compound & space group & functional & result \\
\hline
Rb₂ZrAs₂S₆ & P3̄, no. 147 & r²SCAN+rVV10 & per-axis rms displacement of Rb atoms from equilibrium at 0 K 0.057 Å; per-axis rms displacement of Zr atoms from equilibrium at 0 K 0.042 Å; per-axis rms displacement of As atoms from equilibrium at 0 K 0.047 Å; per-axis rms displacement of S atoms from equilibrium at 0 K 0.060 Å \\
Ca₆Sn₂NH & Fm3̄m, no. 225 & r2SCAN & per-axis rms displacement of Ca atoms from equilibrium at 0 K 0.055 Å; per-axis rms displacement of Sn atoms from equilibrium at 0 K 0.041 Å; per-axis rms displacement of N atoms from equilibrium at 0 K 0.058 Å; per-axis rms displacement of H atoms from equilibrium at 0 K 0.153 Å \\
Ba3MnTi2O9 & P63mc & r²SCAN+U & per-axis rms displacement of Ba atoms from equilibrium at 0 K 0.035 Å; per-axis rms displacement of Mn atoms from equilibrium at 0 K 0.036 Å; per-axis rms displacement of Ti atoms from equilibrium at 0 K 0.037 Å; per-axis rms displacement of O atoms from equilibrium at 0 K 0.056 Å \\
Ag4Ni3Sb2O10 & C2/m & r²SCAN+U & per-axis rms displacement of Ag atoms from equilibrium at 0 K 0.043 Å; per-axis rms displacement of Ni atoms from equilibrium at 0 K 0.039 Å; per-axis rms displacement of Sb atoms from equilibrium at 0 K 0.030 Å; per-axis rms displacement of O atoms from equilibrium at 0 K 0.052 Å \\
MgHfN₂ & Pnma, no. 62 & r2SCAN & per-axis rms displacement of Mg atoms from equilibrium at 0 K 0.049 Å; per-axis rms displacement of Hf atoms from equilibrium at 0 K 0.027 Å; per-axis rms displacement of N atoms from equilibrium at 0 K 0.051 Å \\
spinel Hf₃N₄ & - & r2SCAN & per-axis rms displacement of Hf atoms from equilibrium at 0 K 0.028 Å; per-axis rms displacement of N atoms from equilibrium at 0 K 0.051 Å \\
CsCuO₂ & Cmcm, no. 63 & r2SCAN & per-axis rms displacement of Cs atoms from equilibrium at 0 K 0.048 Å; per-axis rms displacement of Cu atoms from equilibrium at 0 K 0.043 Å; per-axis rms displacement of O atoms from equilibrium at 0 K 0.067 Å \\
Ba(BF₄)₂ & C2/m, no. 12 & r2SCAN & per-axis rms displacement of Ba atoms from equilibrium at 0 K 0.041 Å; per-axis rms displacement of B atoms from equilibrium at 0 K 0.058 Å; per-axis rms displacement of F atoms from equilibrium at 0 K 0.072 Å \\
PtS₂ & P6₃mc, no. 186 & r²SCAN+rVV10 & per-axis rms displacement of Pt atoms from equilibrium at 0 K 0.027 Å; per-axis rms displacement of S atoms from equilibrium at 0 K 0.045 Å \\
ZnO & - & r2SCAN & per-axis rms displacement of Zn atoms from equilibrium at 0 K 0.043 Å; per-axis rms displacement of O atoms from equilibrium at 0 K 0.054 Å \\
KSbO3-type La₃Ir₃O₁₁ & - & r2SCAN & per-axis rms displacement of La atoms from equilibrium at 0 K 0.034 Å; per-axis rms displacement of Ir atoms from equilibrium at 0 K 0.025 Å; per-axis rms displacement of O atoms from equilibrium at 0 K 0.054 Å \\
Sr₂SnO(PO₄)₂ & C2/c, no. 15 & r2SCAN & per-axis rms displacement of Sr atoms from equilibrium at 0 K 0.043 Å; per-axis rms displacement of Sn atoms from equilibrium at 0 K 0.031 Å; per-axis rms displacement of P atoms from equilibrium at 0 K 0.040 Å; per-axis rms displacement of O atoms from equilibrium at 0 K 0.059 Å \\
Na3Ca3AlSb4 & P63mc & r²SCAN+rVV10 & per-axis rms displacement of Na atoms from equilibrium at 0 K 0.080 Å; per-axis rms displacement of Ca atoms from equilibrium at 0 K 0.058 Å; per-axis rms displacement of Al atoms from equilibrium at 0 K 0.055 Å; per-axis rms displacement of Sb atoms from equilibrium at 0 K 0.042 Å \\
Ca₂Ti₇O₁₆ & R3̄, no. 148 & r2SCAN & per-axis rms displacement of Ca atoms from equilibrium at 0 K 0.046 Å; per-axis rms displacement of Ti atoms from equilibrium at 0 K 0.040 Å; per-axis rms displacement of O atoms from equilibrium at 0 K 0.054 Å \\
Ba3Co2RuO9 & Cm & r²SCAN+U & per-axis rms displacement of Ba atoms from equilibrium at 0 K 0.037 Å; per-axis rms displacement of Co atoms from equilibrium at 0 K 0.035 Å; per-axis rms displacement of Ru atoms from equilibrium at 0 K 0.030 Å; per-axis rms displacement of O atoms from equilibrium at 0 K 0.058 Å \\
ZrWO₄ & I4₁/amd, no. 141 & r²SCAN+U & per-axis rms displacement of Zr atoms from equilibrium at 0 K 0.032 Å; per-axis rms displacement of W atoms from equilibrium at 0 K 0.025 Å; per-axis rms displacement of O atoms from equilibrium at 0 K 0.050 Å \\
Co(VO)2(PO4)2 & P21/c & r²SCAN+U & per-axis rms displacement of Co atoms from equilibrium at 0 K 0.041 Å; per-axis rms displacement of V atoms from equilibrium at 0 K 0.037 Å; per-axis rms displacement of P atoms from equilibrium at 0 K 0.038 Å; per-axis rms displacement of O atoms from equilibrium at 0 K 0.057 Å \\
Ag₆MnGeS₈ & F4̄3m, no. 216 & r2SCAN & per-axis rms displacement of Ag atoms from equilibrium at 0 K 0.056 Å; per-axis rms displacement of Mn atoms from equilibrium at 0 K 0.049 Å; per-axis rms displacement of Ge atoms from equilibrium at 0 K 0.044 Å; per-axis rms displacement of S atoms from equilibrium at 0 K 0.057 Å \\
fersmite (CaNb₂O₆) & - & r2SCAN & per-axis rms displacement of Ca atoms from equilibrium at 0 K 0.048 Å; per-axis rms displacement of Nb atoms from equilibrium at 0 K 0.033 Å; per-axis rms displacement of O atoms from equilibrium at 0 K 0.057 Å \\
MgIn₄SnSe₈ & R3m, no. 160 & r²SCAN+rVV10 & per-axis rms displacement of Mg atoms from equilibrium at 0 K 0.061 Å; per-axis rms displacement of In atoms from equilibrium at 0 K 0.045 Å; per-axis rms displacement of Sn atoms from equilibrium at 0 K 0.046 Å; per-axis rms displacement of Se atoms from equilibrium at 0 K 0.047 Å \\
CuAlTeS & I212121 & r2SCAN & per-axis rms displacement of Cu atoms from equilibrium at 0 K 0.055 Å; per-axis rms displacement of Al atoms from equilibrium at 0 K 0.053 Å; per-axis rms displacement of Te atoms from equilibrium at 0 K 0.038 Å; per-axis rms displacement of S atoms from equilibrium at 0 K 0.051 Å \\
BaSrMnSe₃ & Pnma, no. 62 & r²SCAN+rVV10 & per-axis rms displacement of Ba atoms from equilibrium at 0 K 0.039 Å; per-axis rms displacement of Sr atoms from equilibrium at 0 K 0.047 Å; per-axis rms displacement of Mn atoms from equilibrium at 0 K 0.048 Å; per-axis rms displacement of Se atoms from equilibrium at 0 K 0.045 Å \\
Mg₃HgTe₄ & P4̄3m, no. 215 & r²SCAN+rVV10 & per-axis rms displacement of Mg atoms from equilibrium at 0 K 0.064 Å; per-axis rms displacement of Hg atoms from equilibrium at 0 K 0.047 Å; per-axis rms displacement of Te atoms from equilibrium at 0 K 0.044 Å \\
MgHgTe₂ & P3m1, no. 156 & r²SCAN+rVV10 & per-axis rms displacement of Mg atoms from equilibrium at 0 K 0.065 Å; per-axis rms displacement of Hg atoms from equilibrium at 0 K 0.049 Å; per-axis rms displacement of Te atoms from equilibrium at 0 K 0.044 Å \\
RbLu(SO₄)₂ & P2/c, no. 13 & r2SCAN & per-axis rms displacement of Rb atoms from equilibrium at 0 K 0.053 Å; per-axis rms displacement of Lu atoms from equilibrium at 0 K 0.032 Å; per-axis rms displacement of S atoms from equilibrium at 0 K 0.042 Å; per-axis rms displacement of O atoms from equilibrium at 0 K 0.062 Å \\
VB4O7 & Cmcm & r²SCAN+U & per-axis rms displacement of V atoms from equilibrium at 0 K 0.039 Å; per-axis rms displacement of B atoms from equilibrium at 0 K 0.048 Å; per-axis rms displacement of O atoms from equilibrium at 0 K 0.047 Å \\
LaRh2P2 & P4/nmm & r2SCAN & per-axis rms displacement of La atoms from equilibrium at 0 K 0.033 Å; per-axis rms displacement of Rh atoms from equilibrium at 0 K 0.036 Å; per-axis rms displacement of P atoms from equilibrium at 0 K 0.047 Å \\
Sr₃CaMnO₆ & R3̄c, no. 167 & r²SCAN+U & per-axis rms displacement of Sr atoms from equilibrium at 0 K 0.038 Å; per-axis rms displacement of Ca atoms from equilibrium at 0 K 0.044 Å; per-axis rms displacement of Mn atoms from equilibrium at 0 K 0.035 Å; per-axis rms displacement of O atoms from equilibrium at 0 K 0.056 Å \\
MgHgS₂ & I4̄2d, no. 122 & r2SCAN & per-axis rms displacement of Mg atoms from equilibrium at 0 K 0.061 Å; per-axis rms displacement of Hg atoms from equilibrium at 0 K 0.046 Å; per-axis rms displacement of S atoms from equilibrium at 0 K 0.054 Å \\
Zr₂TiS₆ & C2/m, no. 12 & r²SCAN+rVV10 & per-axis rms displacement of Zr atoms from equilibrium at 0 K 0.042 Å; per-axis rms displacement of Ti atoms from equilibrium at 0 K 0.056 Å; per-axis rms displacement of S atoms from equilibrium at 0 K 0.050 Å \\
RbCu₃S₂ & C2/m, no. 12 & r2SCAN & per-axis rms displacement of Rb atoms from equilibrium at 0 K 0.051 Å; per-axis rms displacement of Cu atoms from equilibrium at 0 K 0.056 Å; per-axis rms displacement of S atoms from equilibrium at 0 K 0.054 Å \\
CaSb₄Te₇ & P3̄m1, no. 164 & r²SCAN+rVV10 & per-axis rms displacement of Ca atoms from equilibrium at 0 K 0.053 Å; per-axis rms displacement of Sb atoms from equilibrium at 0 K 0.044 Å; per-axis rms displacement of Te atoms from equilibrium at 0 K 0.041 Å \\